formula	symmetry	case	functional	remark	result
bare, unpassivated (110) RuAl	-	C atom (in CF; bonded to F, and to 2 Ru of the surface) of reacted CF2 (split into CF (on Ru) and F (on Al)), θ = 1.00 nm⁻²	RPBE ΔSCF on r2SCAN+rVV10 geometries	its lab check passed, but had no case like this; other products may be lower	C 1s binding energy (referenced to the Fermi level, calibrated to one measured line) 285.46 eV
disilicon dinitride oxide (Si₂N₂O)	Cmc2₁, #36	complex formed by a N monovacancy and interstitial H, charge -1, spin 1/2, about C1 symmetry, nucleus: Si with 1 O at 1.68 Å, 2 N at 1.78 to 1.80 Å and 1 Si at 2.52 Å, 2.69 Å from the atom with the most spin	PBEsol on HSE06 geometries	this charge is never the stable one	local spin population from Voronoi analysis 0.179 electrons